Simulation summary

Q: What does HSE06 give for orthorhombic barium samarium copper oxide (Ba2SmCu3O7) (space group Pmmm) (-3% (001) biaxial strain)?
A: The maximum site-projected spin moment is 4.913 μ_B.

Task: estimate the PBE result for orthorhombic zirconium titanium silicide (Zr3Ti5Si8) (space group Pmm2) (at 2 gigapascals).
Answer: lattice parameter along the a axis 3.704 Å, cell length b 7.547 Å, length of lattice vector c 9.087 Å, theoretical density 4.822 g/cm^3, average nearest-neighbor distance 2.645 Å and min. Si–1NN distance 2.593 Å